crystal & symmetry & case & functional & remark & surface energy σ [J/m2] \\
\hline
AuAl(001) & Pnma & 12.5 Å thick & WC & doubtful: it includes the strain energy of another functional's geometry & 1.51 \\